First-principles data

1. C$_{16}$H$_{14}$CuIN$_{2}$S$_{3}$ [P$\bar{1}$]: r²SCAN+rVV10 cell volume per atom 12 Å³/atom
2. TlOs(PO$_{4}$)$_{2}$ [P$\bar{3}$]: DFT (r2SCAN) cell volume per atom 15 Å³/atom
3. NaLiNiH$_{4}$ [I4mm]: DFT (r2SCAN) cell volume per atom 9 Å³/atom
4. Pm$_{5}$Co$_{2}$O$_{12}$ [C2/m]: r²SCAN+U cell volume per atom 14 Å³/atom
5. CsK2RhCl6 [Pmmn]: r²SCAN+rVV10 cell volume per atom 33 Å³/atom
6. Ti$_{4}$Mo$_{3}$Ni [Pmmm]: DFT (r2SCAN) cell volume per atom 15 Å³/atom
7. Sr$_{6}$Mn$_{3}$FeO$_{14}$ [Amm2]: r²SCAN+U cell volume per atom 12 Å³/atom
8. Ti$_{3}$NbAu$_{2}$C$_{2}$ [P3m1]: DFT (r2SCAN) cell volume per atom 14 Å³/atom